DFT results

| formula | space group | system | functional | remark | result |
|---|---|---|---|---|---|
| cubic LiPd2Sn | Fm-3m | - | r2SCAN | - | density of states within about 0.2 eV of the Fermi level 0.375 states/eV per atom; mean Fermi velocity 9.274 10⁵ m/s; shear modulus (Hill average) 25.66 GPa; Young's modulus (Hill average) 71.82 GPa; elastic constant C11 127.4 GPa; elastic constant C12 115.0 GPa |
| AlNbRu6 | P4/mmm | - | WC | - | density of states within about 0.2 eV of the Fermi level 1.316 states/eV per atom |
| Zr4CdGeC2 | P-6m2 | - | PBE | - | density of states within about 0.2 eV of the Fermi level 0.500 states/eV per atom |
| SnSi3C2Ge2 | Pmm2 | +1.5% uniaxial strain along [010], other dimensions held | LDA | - | density of states within about 0.2 eV of the Fermi level 0.237 states/eV per atom |
| hexagonal AgHgIn6 | P-6m2 | under biaxial strain of -1% in the (0001) plane | PBE | - | density of states within about 0.2 eV of the Fermi level 0.421 states/eV per atom; energy relative to the unstrained cell 1.057 meV/atom; mean in-plane stress, positive in tension -0.563 GPa |
| hexagonal HfWN2 | P-6m2 | - | PBE | - | density of states within about 0.2 eV of the Fermi level 0.409 states/eV per atom; mean Fermi velocity 6.132 10⁵ m/s |
| PtAgCu4 | Cm | - | LDA | - | density of states within about 0.2 eV of the Fermi level 0.323 states/eV per atom |
| rhombohedral AlB4P5 | R3m | - | PBE | - | density of states within about 0.2 eV of the Fermi level 0.097 states/eV per atom |
| cubic SnAg2In | Fm-3m | at p = 12 GPa | PBEsol | - | density of states within about 0.2 eV of the Fermi level 0.433 states/eV per atom; mean Fermi velocity 11.34 10⁵ m/s |
| tetragonal LiMgSb | P4/nmm | - | r2SCAN | - | density of states within about 0.2 eV of the Fermi level 0.131 states/eV per atom; shear modulus (Hill average) 28.35 GPa; Young's modulus (Hill average) 69.64 GPa; elastic constant C11 87.74 GPa; elastic constant C12 24.36 GPa; elastic constant C13 21.40 GPa |
| monoclinic MoSn2S6 | C2/m | +2% uniaxial deformation along [100], cell otherwise fixed | r²SCAN+rVV10 | - | density of states within about 0.2 eV of the Fermi level 0.243 states/eV per atom; spin polarisation near the Fermi level 35.68 %; largest spin moment on one atom 1.358 μB |
| Sn3Si2C3 | Amm2 | at 9 GPa | PBE | - | density of states within about 0.2 eV of the Fermi level 0.383 states/eV per atom |
| orthorhombic Pt2GaSb | Pmn21 | - | vdW-DF-cx | - | density of states within about 0.2 eV of the Fermi level 0.255 states/eV per atom |
| trigonal ordered Sn0.5Ge0.5 | P3m1 | - | PBE | - | density of states within about 0.2 eV of the Fermi level 0.107 states/eV per atom |
| Ta2TiVC4 | C2/m | +2.4% uniaxial strain along [010] | optB86b-vdW | - | density of states within about 0.2 eV of the Fermi level 0.425 states/eV per atom |
| monoclinic IrRh2Co3 | Cm | applied [010]–[001] shear of +4.5% | LDA | - | density of states within about 0.2 eV of the Fermi level 1.413 states/eV per atom; spin polarisation near the Fermi level 9.88 %; largest spin moment on one atom 1.512 μB |
| SnSi2CGe2 | Imm2 | +2.4% uniaxial strain along [010], other dimensions held | LDA | - | density of states within about 0.2 eV of the Fermi level 0.023 states/eV per atom; energy relative to the unstrained cell 6.550 meV/atom; uniaxial stress, positive in tension 4.679 GPa |
| cubic Laves phase ZrMo2 | - | - | PBE+rVV10L | - | density of states within about 0.2 eV of the Fermi level 0.564 states/eV per atom |
| cubic PrYAl4 | F-43m | - | PBE | - | density of states within about 0.2 eV of the Fermi level 1.712 states/eV per atom; spin polarisation near the Fermi level 61.31 %; largest spin moment on one atom 2.031 μB |
| orthorhombic SbVCl4I4 | Pmmm | - | PBE+D3(BJ) | - | density of states within about 0.2 eV of the Fermi level 0.386 states/eV per atom; spin polarisation near the Fermi level 34.44 %; largest spin moment on one atom 1.046 μB |
| trigonal HfTiVN3 | P3m1 | under biaxial strain of +0.8% in the (11-20) plane | PBEsol | doubtful | density of states within about 0.2 eV of the Fermi level 0.517 states/eV per atom |
| monoclinic Ir2PtCuAl4 | Pm | +2% axial strain in the [100] direction | PBE | - | density of states within about 0.2 eV of the Fermi level 0.450 states/eV per atom; energy relative to the unstrained cell 2.187 meV/atom; uniaxial stress, positive in tension 2.174 GPa |
| cubic Sr2HfFeO6 | Fm-3m | under biaxial strain of +0.8% in the (001) plane | PBEsol | - | density of states within about 0.2 eV of the Fermi level 0.375 states/eV per atom; spin polarisation near the Fermi level -100 %; largest spin moment on one atom 1.660 μB |
| trigonal FeGe2SeTe2 | P3m1 | - | PBEsol | not the ground state | density of states within about 0.2 eV of the Fermi level 0.950 states/eV per atom; spin polarisation near the Fermi level -61.23 %; largest spin moment on one atom 2.848 μB |